Simulation summary

With PET-OMAD-S+D3(BJ) (machine-learned potential), we obtain for an ordered Cd0.2Hg0.8Te(100) slab in I-4m2 (d_slab = 4.6 Å) a γ_surf of 0.36 J/m². Calculations on an AgNiPt4(101) slab in P4/mmm (d_slab = 8.0 Å) with GGA-PBEsol yield a γ_surf of 2.10 J/m². With r²SCAN, we obtain for a Bi2CaLi2Na2(11-20) slab in R-3m (d_slab = 12.3 Å) a γ_surf of 0.47 J/m². With MACE-MPA-0 (machine-learned potential), we obtain for a Ta3Te4(0001) slab in P63/m (d_slab = 5.3 Å) a γ_surf of 0.51 J/m². Calculations on the (10-10) surface of MgZn5Se4Te2 in P31m (6.2 Å film) with r²SCAN yield a γ_surf of 0.33 J/m². With r²SCAN, we obtain for an orthorhombic EuF3(100) slab (d_slab = 9.9 Å) a γ_surf of 0.97 J/m². Calculations on a ZnIr3(100) slab in I4/mmm (d_slab = 5.7 Å) with GGA-PBEsol yield a γ_surf of 2.80 J/m². Calculations on an In6Ag3Ba2(10-10) slab in P-62m (d_slab = 7.4 Å) with PET-OMAD-S (machine-learned potential) yield a γ_surf of 0.65 J/m². With LDA, we obtain for an AlIn5As6(10-10) slab in P31m (d_slab = 12.7 Å) (remark: doubtful: it includes the strain energy of another functional's geometry) a γ_surf of 0.58 J/m². With r²SCAN, we obtain for an YGe(100) slab in Pnma (d_slab = 7.9 Å) a γ_surf of 1.63 J/m². With optB88-vdW, we obtain for an ordered Cd0.75Zn0.25S0.75Se0.25(010) slab in Cm (d_slab = 8.1 Å) (remark: doubtful: it includes the strain energy of another functional's geometry) a γ_surf of 0.45 J/m². With r²SCAN, we obtain for the (001) surface of Y2Se3 in Fddd (12.1 Å film) a γ_surf of 0.52 J/m². With r2SCAN-L, we obtain for a Ga5AgMg4(101) slab in P4/mmm (d_slab = 8.9 Å) (remark: doubtful: it includes the strain energy of another functional's geometry) a γ_surf of 0.73 J/m². With r2SCAN+D4+SOC, we obtain for an AlLiRb2H6(110) slab in Fm-3m (d_slab = 11.3 Å) (remark: doubtful: it includes the strain energy of another functional's geometry) a γ_surf of 0.45 J/m². Calculations on a GaIr2LaGe(100) slab in P4/nmm (d_slab = 10.5 Å) with rev-vdW-DF2 (remark: doubtful: it includes the strain energy of another functional's geometry) yield a γ_surf of 1.54 J/m². Calculations on an AlCaSiH(11-20) slab in P3m1 (d_slab = 6.2 Å) with r2SCAN+rVV10 yield a γ_surf of 1.18 J/m².